Calculated properties

Calculations on the etch step (*O)2SiF(OH) + HF(g) + H2O(g) → (*O)SiF2(OH) + *OH + H2O(g) (HF breaking the Si-O back bond, with H2O as the proton's relay) on a-SiO2 with 4.1 OH/nm² (one Si at the site coordinated before the step to F at 1.59 Å and O at 1.59, 1.61 and 1.63 Å, 1.45 nm² simulation cell) with ωB97M-V//r²SCAN+rVV10 with a CCSD(T) cluster correction (remark: r2SCAN+rVV10 missed its lab check on barriers; a better way to the gas may need less; one patch of a glass that a learned potential made; one site of one small amorphous model; the reference surface relaxed to a lower form; the surface is metastable, as it has a lower form) yield an overall barrier including desorption (largest rise from any state to a later one) of 0.78 eV.